Relaxed structures from a DFT study of an adlayer of acac on Al/Cu-terminated θ-CuAl2(101)

They can include metastable forms and reference structures, such as a clean host or a free molecule. Learned potentials proposed many of the starting structures, and made any amorphous part.

A slab (Al64C25Cu32H35O10), relaxed in rev-vdW-DF2 with the first 40 atoms held:
166
Lattice="14.366 0 0 -5.9777 13.0633 0 0 0 27.5" pbc="T T F"
Al 4.841 0.175 6
Al 9.481 1.808 6
Al -0.245 3.441 6
Al 4.395 5.074 6
Al 9.035 6.707 6
Al -0.691 8.339 6
Al 3.949 9.972 6
Al 8.589 11.605 6
Cu 0.677 1.055 6.348
Cu 5.317 2.688 6.348
Cu 9.958 4.321 6.348
Cu 0.232 5.954 6.348
Cu 4.872 7.587 6.348
Cu 9.512 9.22 6.348
Cu -0.214 10.852 6.348
Cu 4.426 12.485 6.348
Al 12.49 0.901 6.696
Al 2.764 2.534 6.696
Al 7.404 4.167 6.696
Al -2.322 5.8 6.696
Al 2.318 7.433 6.696
Al 6.958 9.066 6.696
Al -2.768 10.699 6.696
Al 1.872 12.332 6.696
Al 7.045 1.556 7.896
Al 11.685 3.189 7.896
Al 1.959 4.822 7.896
Al 6.599 6.455 7.896
Al -3.127 8.088 7.896
Al 1.513 9.721 7.896
Al 6.153 11.353 7.896
Al -3.573 12.986 7.896
Cu 4.492 1.402 8.244
Cu 9.132 3.035 8.244
Cu -0.594 4.668 8.244
Cu 4.046 6.301 8.244
Cu 8.686 7.934 8.244
Cu -1.04 9.567 8.244
Cu 3.6 11.2 8.244
Cu 8.24 12.833 8.244
Al 10.009 0.663 8.575
Al 0.249 2.28 8.594
Al 4.911 3.923 8.602
Al 9.549 5.553 8.58
Al -0.161 7.19 8.598
Al 4.499 8.823 8.597
Al 9.109 10.44 8.592
Al -0.627 12.091 8.598
Al 2.723 2.493 9.646
Al 12.464 0.818 9.706
Al 7.39 4.12 9.681
Al -2.353 5.775 9.657
Al 2.306 7.377 9.664
Al -2.787 10.659 9.671
Al 1.854 12.314 9.67
Al 6.934 9.019 9.78
Cu 7.362 11.524 10.128
Cu 3.59 0.17 10.244
Cu 8.26 1.762 10.212
Cu -1.483 3.391 10.202
Cu 3.154 5.027 10.23
Cu 7.803 6.676 10.217
Cu -1.915 8.306 10.194
Cu 2.723 9.926 10.191
Al 5.704 1.537 10.494
Al 10.357 3.133 10.498
Al 0.63 4.798 10.534
Al 5.255 6.468 10.536
Al 9.906 8.081 10.479
Al 0.204 9.666 10.487
Al 4.828 11.316 10.501
Al -4.92 12.963 10.501
Al 0.234 2.184 11.609
Al 4.845 3.851 11.64
Al 9.521 5.484 11.563
Al -0.229 7.083 11.619
Al -0.675 11.996 11.581
Al 9.913 0.52 11.67
Al 4.439 8.759 11.652
Al 9.011 10.375 11.679
Cu 7.397 0.291 11.946
Cu 12.071 1.852 11.922
Cu 2.334 3.454 11.904
Cu 6.969 5.177 11.899
Cu -2.751 6.839 11.925
Cu 1.935 8.364 11.899
Cu -3.213 11.681 11.885
Cu 6.539 10.124 12.005
Al 12.046 4.516 12.331
Al 1.888 11.028 12.346
Al 7.283 2.827 12.421
Al -2.875 9.355 12.418
Al 6.469 12.574 12.374
Al 2.391 6.071 12.609
Al 7.161 7.787 12.583
Al 2.938 1.236 12.665
H 9.742 3.428 13.299
H -0.383 9.835 13.305
O 8.58 7.357 13.738
O 3.759 5.551 13.788
O 1.712 0.441 13.854
O 4.302 1.124 13.941
O 1.109 5.836 13.97
O 5.947 7.694 14.017
O 12.068 3.835 14.061
O 1.88 10.455 14.112
O 7.582 2.646 14.249
O -2.59 9.205 14.25
C 9.848 3.181 14.364
C -0.331 9.761 14.398
C 11.153 3.313 14.839
C 0.941 10.028 14.912
H 8.971 11.234 14.864
C -4.029 12.853 14.945
C 4.332 0.401 15.016
C 8.648 2.814 14.978
H 5.105 3.502 14.976
C 3.674 5.059 14.982
C 8.593 7.276 15.03
C -1.551 9.444 15
H 0.408 12.933 14.953
C 1.256 5.451 15.192
H 10.725 7.283 15.154
H 5.797 5.091 15.303
C 6.202 7.795 15.278
H 9.962 5.705 15.397
C 4.929 4.45 15.518
H -0.775 4.907 15.513
C -5.19 12.104 15.517
H 8.271 12.729 15.488
C -2.76 12.798 15.537
C 9.87 6.781 15.63
C 5.668 0.301 15.677
C 2.484 5.033 15.721
C 7.476 7.575 15.823
H 6.042 1.309 15.901
H 4.165 7.562 15.904
H 4.765 9.225 15.864
H 12.697 2.477 16.028
C 0.01 5.488 16.021
H -0.351 6.53 16.064
C 5.038 8.19 16.134
C 11.664 2.827 16.163
C 1.373 9.834 16.336
H 2.459 9.68 16.357
C 8.446 2.64 16.456
C -1.815 9.363 16.477
H -4.999 11.748 16.537
H -2.638 12.222 16.453
H 11.057 2.008 16.566
H 4.86 4.24 16.595
H -0.341 12.758 16.592
H 8.519 1.573 16.731
H 7.435 2.98 16.722
H 2.513 4.656 16.743
H 9.894 6.916 16.72
H -2.875 9.585 16.66
H -1.625 8.34 16.848
H 0.875 8.979 16.811
H 11.686 3.646 16.903
H 7.59 7.581 16.907
H 1.155 10.735 16.935
H 9.178 3.2 17.048
H 0.169 5.111 17.039
H -1.188 10.052 17.056
H 5.267 8.143 17.206

A slab (Al64C30Cu32H42O12), relaxed in rev-vdW-DF2 with the first 40 atoms held:
180
Lattice="14.366 0 0 -5.9777 13.0633 0 0 0 27.5" pbc="T T F"
Al 4.841 0.175 6
Al 9.481 1.808 6
Al -0.245 3.441 6
Al 4.395 5.074 6
Al 9.035 6.707 6
Al -0.691 8.339 6
Al 3.949 9.972 6
Al 8.589 11.605 6
Cu 0.677 1.055 6.348
Cu 5.317 2.688 6.348
Cu 9.958 4.321 6.348
Cu 0.232 5.954 6.348
Cu 4.872 7.587 6.348
Cu 9.512 9.22 6.348
Cu -0.214 10.852 6.348
Cu 4.426 12.485 6.348
Al 12.49 0.901 6.696
Al 2.764 2.534 6.696
Al 7.404 4.167 6.696
Al -2.322 5.8 6.696
Al 2.318 7.433 6.696
Al 6.958 9.066 6.696
Al -2.768 10.699 6.696
Al 1.872 12.332 6.696
Al 7.045 1.556 7.896
Al 11.685 3.189 7.896
Al 1.959 4.822 7.896
Al 6.599 6.455 7.896
Al -3.127 8.088 7.896
Al 1.513 9.721 7.896
Al 6.153 11.353 7.896
Al -3.573 12.986 7.896
Cu 4.492 1.402 8.244
Cu 9.132 3.035 8.244
Cu -0.594 4.668 8.244
Cu 4.046 6.301 8.244
Cu 8.686 7.934 8.244
Cu -1.04 9.567 8.244
Cu 3.6 11.2 8.244
Cu 8.24 12.833 8.244
Al 10 0.658 8.592
Al 0.259 2.292 8.595
Al 4.912 3.924 8.603
Al 9.551 5.551 8.59
Al -0.171 7.19 8.592
Al 4.453 8.823 8.595
Al 9.106 10.456 8.603
Al -0.621 12.082 8.59
Al 12.466 0.846 9.663
Al 2.732 2.484 9.653
Al 7.392 4.13 9.684
Al -2.345 5.775 9.659
Al 2.294 7.378 9.663
Al 6.926 9.016 9.653
Al -2.78 10.661 9.684
Al 1.85 12.306 9.659
Cu 3.597 0.15 10.213
Cu 8.241 1.768 10.198
Cu -1.491 3.398 10.191
Cu 3.153 5.036 10.213
Cu 7.791 6.681 10.213
Cu -1.931 8.3 10.198
Cu 2.704 9.93 10.191
Cu 7.347 11.567 10.213
Al 5.698 1.524 10.486
Al 10.354 3.141 10.481
Al 0.621 4.806 10.533
Al 5.249 6.475 10.534
Al 9.892 8.055 10.486
Al 0.182 9.673 10.48
Al 4.815 11.338 10.533
Al -4.923 13.006 10.534
Al 9.924 0.547 11.615
Al 4.823 3.849 11.648
Al 9.486 5.472 11.592
Al -0.247 7.079 11.615
Al 9.017 10.381 11.648
Al -0.686 12.003 11.592
Al 0.195 2.208 11.652
Al 4.389 8.74 11.652
Cu 7.409 0.278 11.928
Cu 12.074 1.834 11.892
Cu 2.327 3.471 11.875
Cu 6.943 5.198 11.902
Cu -2.763 6.81 11.928
Cu 1.902 8.366 11.892
Cu 6.521 10.003 11.874
Cu -3.229 11.729 11.902
Al 7.269 2.841 12.366
Al 12.004 4.475 12.354
Al -2.903 9.373 12.365
Al 1.832 11.007 12.354
Al 2.379 6.076 12.589
Al 6.574 12.607 12.589
Al 2.891 1.213 12.652
Al 7.084 7.745 12.651
H 9.729 3.268 13.279
H -0.443 9.799 13.279
O 4.352 0.828 13.777
O 3.744 5.554 13.771
O 8.545 7.359 13.777
O 7.939 12.085 13.771
O 1.094 5.847 13.95
O 5.289 12.379 13.951
O 1.724 1.191 14.134
O 11.995 3.85 14.109
O 5.918 7.723 14.134
O 1.823 10.381 14.109
O 7.511 2.637 14.196
O -2.661 9.168 14.196
C 9.776 3.16 14.371
C -0.396 9.691 14.371
C 11.051 3.388 14.892
C 0.879 9.919 14.892
C 8.546 2.862 14.962
H 5.117 3.56 14.999
C 3.662 5.1 14.98
C -1.626 9.393 14.961
H 9.314 10.092 14.996
C 7.857 11.63 14.98
C 4.396 0.716 15.066
H 6.532 0.704 15.13
C 8.59 7.248 15.065
H 10.726 7.235 15.129
C 1.243 5.5 15.184
C 5.438 12.03 15.184
H 5.782 5.158 15.318
H -4.39 11.691 15.321
C 2.016 1.248 15.389
H 9.954 5.665 15.377
C 6.21 7.78 15.389
H -0.217 12.196 15.377
C 4.92 4.509 15.531
H -0.792 4.968 15.52
C 9.114 11.039 15.531
H 3.402 11.5 15.52
C 5.686 0.207 15.626
C 9.88 6.739 15.625
C 2.473 5.098 15.723
C 6.668 11.628 15.723
C 3.3 0.999 15.895
C 7.494 7.532 15.894
H 9.809 0.072 16.024
H 0.525 2.613 16.017
C -0.005 5.561 16.011
H -0.364 6.604 16.024
H 4.717 9.145 16.016
C 4.19 12.092 16.011
H 0.032 0.917 16.131
H 4.227 7.448 16.132
H 12.481 2.59 16.239
H 2.308 9.12 16.24
C 0.876 1.605 16.295
C 11.496 3.077 16.29
C 5.07 8.138 16.295
C 1.324 9.608 16.29
C 8.259 2.834 16.437
C -1.913 9.365 16.437
H 7.193 3.039 16.597
H 4.845 4.305 16.608
H -2.979 9.569 16.597
H 9.038 10.832 16.607
H 5.741 0.328 16.716
H 9.936 6.861 16.716
H 10.801 2.416 16.818
H 2.506 4.752 16.756
H 0.628 8.948 16.818
H 6.701 11.281 16.756
H 8.471 1.839 16.866
H 11.62 4.003 16.878
H -1.7 8.37 16.866
H 1.448 10.534 16.878
H 3.443 0.975 16.975
H 8.856 3.573 16.987
H 0.154 5.215 17.041
H 7.637 7.508 16.975
H -1.317 10.104 16.987
H 4.348 11.745 17.041
H 1.162 1.597 17.355
H 5.356 8.131 17.355

A slab (Al64C30Cu32H42O12), relaxed in rev-vdW-DF2 with the first 40 atoms held:
180
Lattice="14.366 0 0 -5.9777 13.0633 0 0 0 27.5" pbc="T T F"
Al 4.841 0.175 6
Al 9.481 1.808 6
Al -0.245 3.441 6
Al 4.395 5.074 6
Al 9.035 6.707 6
Al -0.691 8.339 6
Al 3.949 9.972 6
Al 8.589 11.605 6
Cu 0.677 1.055 6.348
Cu 5.317 2.688 6.348
Cu 9.958 4.321 6.348
Cu 0.232 5.954 6.348
Cu 4.872 7.587 6.348
Cu 9.512 9.22 6.348
Cu -0.214 10.852 6.348
Cu 4.426 12.485 6.348
Al 12.49 0.901 6.696
Al 2.764 2.534 6.696
Al 7.404 4.167 6.696
Al -2.322 5.8 6.696
Al 2.318 7.433 6.696
Al 6.958 9.066 6.696
Al -2.768 10.699 6.696
Al 1.872 12.332 6.696
Al 7.045 1.556 7.896
Al 11.685 3.189 7.896
Al 1.959 4.822 7.896
Al 6.599 6.455 7.896
Al -3.127 8.088 7.896
Al 1.513 9.721 7.896
Al 6.153 11.353 7.896
Al -3.573 12.986 7.896
Cu 4.492 1.402 8.244
Cu 9.132 3.035 8.244
Cu -0.594 4.668 8.244
Cu 4.046 6.301 8.244
Cu 8.686 7.934 8.244
Cu -1.04 9.567 8.244
Cu 3.6 11.2 8.244
Cu 8.24 12.833 8.244
Al 10.041 0.635 8.594
Al 0.232 2.288 8.601
Al 4.919 3.914 8.594
Al 9.583 5.562 8.556
Al -0.131 7.167 8.594
Al 4.427 8.82 8.601
Al 9.113 10.446 8.594
Al -0.589 12.094 8.556
Al 2.712 2.483 9.643
Al 6.906 9.014 9.643
Al 7.391 4.168 9.716
Al -2.369 5.723 9.709
Al -2.781 10.7 9.716
Al 1.826 12.254 9.709
Al 12.464 0.82 9.81
Al 2.293 7.351 9.81
Cu 3.633 0.148 10.124
Cu 7.827 6.679 10.124
Cu 8.304 1.808 10.155
Cu 3.166 5.003 10.193
Cu -1.868 8.339 10.155
Cu 7.36 11.534 10.193
Cu -1.486 3.38 10.264
Cu 2.708 9.912 10.264
Al 5.741 1.686 10.447
Al 5.299 6.446 10.449
Al 9.935 8.218 10.447
Al -4.873 12.978 10.449
Al 0.654 4.699 10.515
Al 4.848 11.231 10.515
Al 10.475 2.993 10.581
Al 0.304 9.524 10.581
Al 9.96 0.458 11.557
Al 0.323 2.151 11.603
Al 4.937 3.916 11.609
Al -0.211 6.99 11.557
Al 4.517 8.684 11.603
Al 9.131 10.448 11.609
Al 9.482 5.709 11.655
Al -0.689 12.239 11.654
Cu 7.405 0.422 11.853
Cu 2.424 3.462 11.906
Cu 6.961 5.309 11.928
Cu -2.767 6.954 11.853
Cu 6.619 9.995 11.906
Cu -3.211 11.841 11.928
Cu 12.169 1.725 12.059
Cu 1.997 8.257 12.059
Al 7.93 3.11 12.328
O 9.806 3.879 12.29
Al -2.243 9.641 12.328
O -0.366 10.41 12.291
Al -1.813 4.792 12.449
Al 2.381 11.323 12.449
Al 2.921 1.19 12.57
Al 2.701 5.967 12.618
Al 7.112 7.722 12.571
Al 6.896 12.499 12.618
H 5.585 1.977 13.336
H 9.777 8.509 13.336
C 10.875 4.002 13.368
C 0.703 10.533 13.368
C 11.476 2.713 13.829
O -0.866 3.958 13.824
O 4.157 5.84 13.791
C 1.304 9.244 13.829
O 3.328 10.49 13.824
O 8.353 12.374 13.791
O 7.911 2.53 14.068
O 1.513 5.775 14.062
O -2.264 9.062 14.069
O 5.709 12.305 14.063
C 12.813 2.899 14.235
H 9.823 5.723 14.23
C 2.642 9.43 14.235
H -0.35 12.253 14.23
O 3.451 1.215 14.356
C 5.69 1.876 14.424
H 10.885 1.965 14.381
O 7.641 7.749 14.357
C 9.88 8.411 14.424
H 0.714 8.496 14.38
C 10.261 4.758 14.54
C 0.089 11.288 14.54
H 0.168 1.825 14.941
C 6.987 2.097 14.889
H 6.236 4.762 14.869
H 4.363 8.355 14.939
C -3.189 8.631 14.89
H -3.932 11.298 14.868
C 4.194 5.349 14.987
C 8.391 11.883 14.987
C 4.5 1.512 15.067
H 9.48 4.169 15.053
C 8.69 8.049 15.067
H -0.692 10.699 15.053
C -0.858 2.064 15.263
H 11.061 4.99 15.264
C 1.757 5.358 15.259
C 3.337 8.595 15.262
H 0.889 11.521 15.265
C 5.954 11.888 15.26
H 12.958 1.144 15.486
H 2.788 7.674 15.485
C 5.558 5.249 15.591
C -4.611 11.784 15.591
H -0.304 5.037 15.692
C 3.041 5.013 15.71
H 5.961 6.264 15.738
C 7.239 11.546 15.71
H 3.893 11.565 15.693
H -4.208 12.8 15.738
H 8.549 1.568 16.226
H -0.781 2.656 16.193
C 0.597 5.388 16.209
H -1.628 8.102 16.228
H 3.414 9.186 16.192
C 4.795 11.917 16.21
C 7.486 1.842 16.282
C -2.691 8.377 16.283
H 5.551 4.711 16.548
H 0.425 6.437 16.511
H -4.617 11.246 16.548
H 4.622 12.965 16.515
C 4.292 1.43 16.553
C 8.48 7.972 16.553
H 3.155 4.646 16.729
H 7.353 11.179 16.73
H 6.932 1.043 16.788
H 3.247 1.685 16.776
H -3.246 7.578 16.789
H 7.435 8.23 16.775
H 4.464 0.397 16.904
H 7.415 2.758 16.895
H 8.65 6.94 16.908
H -2.762 9.293 16.896
H 4.956 2.099 17.113
H 0.79 4.798 17.115
H 9.145 8.642 17.111
H 4.989 11.325 17.115

A slab (Al64C30Cu32H42O12), relaxed in rev-vdW-DF2 with the first 40 atoms held:
180
Lattice="14.366 0 0 -5.9777 13.0633 0 0 0 27.5" pbc="T T F"
Al 4.841 0.175 6
Al 9.481 1.808 6
Al -0.245 3.441 6
Al 4.395 5.074 6
Al 9.035 6.707 6
Al -0.691 8.339 6
Al 3.949 9.972 6
Al 8.589 11.605 6
Cu 0.677 1.055 6.348
Cu 5.317 2.688 6.348
Cu 9.958 4.321 6.348
Cu 0.232 5.954 6.348
Cu 4.872 7.587 6.348
Cu 9.512 9.22 6.348
Cu -0.214 10.852 6.348
Cu 4.426 12.485 6.348
Al 12.49 0.901 6.696
Al 2.764 2.534 6.696
Al 7.404 4.167 6.696
Al -2.322 5.8 6.696
Al 2.318 7.433 6.696
Al 6.958 9.066 6.696
Al -2.768 10.699 6.696
Al 1.872 12.332 6.696
Al 7.045 1.556 7.896
Al 11.685 3.189 7.896
Al 1.959 4.822 7.896
Al 6.599 6.455 7.896
Al -3.127 8.088 7.896
Al 1.513 9.721 7.896
Al 6.153 11.353 7.896
Al -3.573 12.986 7.896
Cu 4.492 1.402 8.244
Cu 9.132 3.035 8.244
Cu -0.594 4.668 8.244
Cu 4.046 6.301 8.244
Cu 8.686 7.934 8.244
Cu -1.04 9.567 8.244
Cu 3.6 11.2 8.244
Cu 8.24 12.833 8.244
Al 10 0.659 8.592
Al 0.259 2.292 8.595
Al 4.912 3.924 8.603
Al 9.551 5.551 8.591
Al -0.172 7.19 8.592
Al 4.454 8.824 8.595
Al 9.107 10.456 8.604
Al -0.62 12.082 8.59
Al 12.466 0.848 9.662
Al 2.733 2.486 9.654
Al 7.391 4.131 9.686
Al -2.345 5.777 9.66
Al 2.293 7.379 9.662
Al 6.927 9.017 9.655
Al -2.78 10.664 9.687
Al 1.849 12.309 9.66
Cu 3.596 0.151 10.211
Cu 8.239 1.771 10.198
Cu -1.493 3.4 10.19
Cu 3.151 5.037 10.214
Cu 7.79 6.683 10.212
Cu -1.933 8.302 10.198
Cu 2.702 9.932 10.19
Cu 7.346 11.57 10.212
Al 5.695 1.527 10.487
Al 10.351 3.144 10.48
Al 0.619 4.809 10.532
Al 5.246 6.477 10.534
Al 9.889 8.059 10.487
Al 0.181 9.676 10.48
Al 4.812 11.343 10.532
Al -4.925 13.01 10.535
Al 9.919 0.551 11.616
Al 4.82 3.852 11.649
Al 9.484 5.476 11.593
Al -0.25 7.082 11.614
Al 9.015 10.385 11.649
Al -0.688 12.007 11.593
Al 0.191 2.212 11.652
Al 4.387 8.744 11.65
Cu 7.404 0.284 11.928
Cu 12.07 1.837 11.89
Cu 2.324 3.473 11.875
Cu 6.939 5.201 11.903
Cu -2.767 6.815 11.928
Cu 1.9 8.369 11.89
Cu 6.517 10.01 11.874
Cu -3.232 11.736 11.904
Al 7.264 2.844 12.368
Al 12.002 4.48 12.35
Al -2.905 9.378 12.367
Al 1.834 11.012 12.35
Al 2.372 6.079 12.588
Al 7.072 7.749 12.649
Al 6.562 12.609 12.591
Al 2.871 1.215 12.661
H 9.725 3.276 13.278
H -0.437 9.8 13.275
O 4.335 0.843 13.787
O 3.727 5.558 13.781
O 8.528 7.376 13.782
O 7.92 12.091 13.781
O 1.077 5.863 13.943
O 5.27 12.396 13.949
O 1.706 1.2 14.146
O 11.994 3.854 14.105
O 5.897 7.729 14.126
O 1.828 10.389 14.106
O 7.506 2.653 14.2
O -2.66 9.185 14.197
C 9.772 3.174 14.371
C -0.393 9.704 14.368
C 11.049 3.398 14.889
C 0.881 9.933 14.89
C 8.542 2.883 14.963
H 5.101 3.576 15.005
C 3.634 5.105 14.99
C -1.625 9.417 14.961
H 9.29 10.104 15.015
C 7.831 11.64 14.992
C 4.38 0.73 15.075
H 6.515 0.751 15.147
C 8.566 7.266 15.072
C 1.216 5.52 15.179
H 10.7 7.297 15.158
C 5.414 12.054 15.185
H -4.419 11.703 15.349
C 1.998 1.251 15.401
H 5.746 5.173 15.365
H 9.961 5.707 15.376
C 6.181 7.784 15.383
H -0.208 12.228 15.372
H -0.824 5.005 15.509
H 3.371 11.552 15.52
C 5.675 0.234 15.633
C 4.886 4.513 15.552
C 9.86 6.775 15.638
C 9.085 11.049 15.551
C 2.44 5.111 15.726
C 6.639 11.645 15.73
C 3.282 1.002 15.905
C 7.464 7.539 15.895
H 9.798 0.12 16.018
C -0.035 5.598 15.998
H -0.389 6.643 15.997
H 4.723 9.17 16.041
C 4.166 12.135 16.01
H -0.002 0.949 16.113
H 0.54 2.634 16.069
H 4.175 7.487 16.078
H 12.481 2.601 16.235
H 2.312 9.148 16.244
C 0.859 1.606 16.31
C 11.495 3.086 16.287
C 5.037 8.141 16.283
C 1.323 9.627 16.29
C 8.254 2.869 16.439
C -1.914 9.411 16.436
H 7.194 3.111 16.597
H 4.794 4.289 16.623
H -2.975 9.642 16.592
H 9.001 10.84 16.626
H 5.725 0.344 16.726
H 9.902 6.885 16.731
H 10.801 2.424 16.815
H 2.464 4.767 16.76
H 0.63 8.962 16.816
H 6.666 11.302 16.764
H 8.429 1.867 16.869
H 11.618 4.012 16.877
H -1.727 8.414 16.875
H 1.437 10.554 16.879
H 3.425 0.976 16.985
H 8.874 3.588 16.988
H 0.115 5.261 17.033
H 7.6 7.515 16.976
H -1.301 10.141 16.98
H 4.317 11.79 17.041
H 5.304 8.082 17.346
H 1.136 1.551 17.371

A slab (Al64C30Cu32H42O12), relaxed in rev-vdW-DF2 with the first 40 atoms held:
180
Lattice="14.366 0 0 -5.9777 13.0633 0 0 0 27.5" pbc="T T F"
Al 4.841 0.175 6
Al 9.481 1.808 6
Al -0.245 3.441 6
Al 4.395 5.074 6
Al 9.035 6.707 6
Al -0.691 8.339 6
Al 3.949 9.972 6
Al 8.589 11.605 6
Cu 0.677 1.055 6.348
Cu 5.317 2.688 6.348
Cu 9.958 4.321 6.348
Cu 0.232 5.954 6.348
Cu 4.872 7.587 6.348
Cu 9.512 9.22 6.348
Cu -0.214 10.852 6.348
Cu 4.426 12.485 6.348
Al 12.49 0.901 6.696
Al 2.764 2.534 6.696
Al 7.404 4.167 6.696
Al -2.322 5.8 6.696
Al 2.318 7.433 6.696
Al 6.958 9.066 6.696
Al -2.768 10.699 6.696
Al 1.872 12.332 6.696
Al 7.045 1.556 7.896
Al 11.685 3.189 7.896
Al 1.959 4.822 7.896
Al 6.599 6.455 7.896
Al -3.127 8.088 7.896
Al 1.513 9.721 7.896
Al 6.153 11.353 7.896
Al -3.573 12.986 7.896
Cu 4.492 1.402 8.244
Cu 9.132 3.035 8.244
Cu -0.594 4.668 8.244
Cu 4.046 6.301 8.244
Cu 8.686 7.934 8.244
Cu -1.04 9.567 8.244
Cu 3.6 11.2 8.244
Cu 8.24 12.833 8.244
Al 10.025 0.665 8.61
Al 0.243 2.298 8.593
Al 4.927 3.924 8.592
Al 9.537 5.551 8.583
Al -0.186 7.185 8.586
Al 4.469 8.831 8.59
Al 9.108 10.454 8.599
Al -0.621 12.078 8.591
Al 2.723 2.472 9.644
Al 2.298 7.416 9.629
Al 12.483 0.87 9.709
Al 7.403 4.128 9.692
Al -2.372 5.754 9.679
Al 6.934 9.021 9.657
Al -2.778 10.643 9.685
Al 1.85 12.312 9.666
Cu 3.594 0.141 10.211
Cu 8.256 1.77 10.19
Cu 3.173 5.018 10.167
Cu 7.783 6.678 10.211
Cu -1.937 8.277 10.212
Cu 2.698 9.948 10.194
Cu 7.34 11.567 10.208
Cu -1.481 3.451 10.277
Al 5.712 1.503 10.477
Al 10.385 3.18 10.508
Al 0.654 4.786 10.452
Al 5.227 6.49 10.538
Al 9.905 7.997 10.505
Al 0.154 9.714 10.479
Al 4.809 11.366 10.533
Al -4.92 12.963 10.521
Al 9.941 0.589 11.623
Al 0.232 2.182 11.597
Al 4.856 3.831 11.588
Al 9.515 5.455 11.606
Al -0.221 7.102 11.581
Al 4.366 8.756 11.646
Al 9.008 10.346 11.617
Al -0.689 12.027 11.614
Cu 7.426 0.292 11.933
Cu 12.105 1.855 11.945
Cu 2.365 3.444 11.859
Cu 6.934 5.197 11.895
Cu 1.86 8.448 11.903
Cu 6.498 10.016 11.87
Cu -3.231 11.698 11.896
Cu -2.725 6.719 11.965
Al 2.337 6.142 12.243
Al 7.264 2.837 12.371
Al -2.935 9.329 12.362
Al 1.792 11.015 12.398
Al 2.881 1.173 12.614
Al 6.976 7.732 12.615
Al 6.499 12.595 12.622
Al -1.703 4.608 12.703
H 9.688 3.424 13.29
H -0.483 9.745 13.294
O -0.157 4.968 13.75
O 4.326 0.839 13.765
O 2.748 5.23 13.75
O 8.357 7.407 13.838
O 7.865 12.084 13.807
O 5.687 7.616 13.999
O 5.217 12.395 13.998
O 1.687 1.179 14.069
O 12.038 3.539 14.087
O 7.459 2.74 14.21
O -2.728 9.152 14.202
O 1.746 10.429 14.171
C 9.748 3.161 14.356
C -0.473 9.717 14.392
C 11.056 3.118 14.834
C 0.781 9.993 14.942
H 9.252 10.038 14.917
C 8.517 2.892 14.959
C 2.51 5.141 15.031
C 0.006 5.411 14.956
H -1.645 6.739 15.031
C -1.713 9.451 14.973
C 7.771 11.549 14.981
C 4.343 0.719 15.054
C 8.299 7.228 15.119
H 6.468 0.835 15.183
C 5.354 11.953 15.203
C 1.946 1.209 15.334
C 5.876 7.631 15.274
H -0.185 12.274 15.348
H 9.841 5.804 15.395
H 10.393 7.481 15.417
H -4.485 11.62 15.362
H 4.608 5.2 15.506
C 9.027 10.941 15.512
H 3.34 11.361 15.529
C 5.643 0.267 15.636
C 1.26 5.386 15.603
H 3.837 3.622 15.692
C -1.185 5.969 15.678
H 3.766 7.555 15.662
C 6.575 11.491 15.712
H 12.105 1.562 15.802
C 3.687 4.706 15.849
H -1.959 5.204 15.836
C 9.586 6.816 15.758
C 3.221 0.951 15.861
H 0.43 2.563 15.94
C 7.124 7.386 15.867
H -0.045 0.862 16.039
H 4.561 9.092 16.041
C 4.108 11.969 16.032
C 11.503 2.44 16.095
C 4.676 7.995 16.095
H 3.712 12.998 16.061
C 0.789 1.558 16.218
C 8.246 2.845 16.437
H 2.179 9.324 16.396
C -2.031 9.545 16.44
C 1.17 9.759 16.373
H 7.247 3.267 16.618
H -0.906 6.411 16.644
H -3.108 9.711 16.564
H 8.936 10.661 16.571
H 5.662 0.352 16.731
H 10.677 2.097 16.725
H 12.168 3.095 16.68
H 1.241 5.527 16.686
H 6.602 11.075 16.719
H 8.229 1.804 16.806
H 3.34 0.914 16.944
H 3.534 4.878 16.923
H 9.525 6.805 16.855
H 0.482 9.081 16.888
H -1.483 10.365 16.923
H 1.212 10.711 16.932
H 8.989 3.409 17.015
H 7.183 7.316 16.953
H -1.775 8.61 16.967
H 4.781 7.705 17.15
H 4.276 11.608 17.055
H 1.059 1.546 17.282
